clean, 2×1-reconstructed (001) face of silicon, band of the Si-Si stretch of SiH2 bonded to C and Si (mixed with the motion of the slab's own bonds; one mode per cell) at the reacting site after the step SiH3CH3(g) → SiH2CH3* + H* (at the two atoms of one dimer (bare Si and bare Si)), simulation cell of 2.4 nm² / GGA-PBEsol (remark: not checked against measurements; the product may have lower forms) / IIR per cell (E ⊥ surface) 0.5 km/mol
amorphous SiO2 with a surface OH density of 4.1 nm⁻², band of the symmetric C-H stretch of CH3 bonded to N (2 modes per cell) at the reacting site before the step O-H* + O-SiMe2(NMe2)* → (O)2SiMe2* + HNMe2 (earlier: SiMe2(NMe2)2 binds at O-H and loses NMe2 as HNMe2), simulation cell of 1.5 nm² / rev-vdW-DF2 (remark: not checked against measurements; one small patch, and a learned potential made the glass) / IIR per cell (E ⊥ surface) 290 km/mol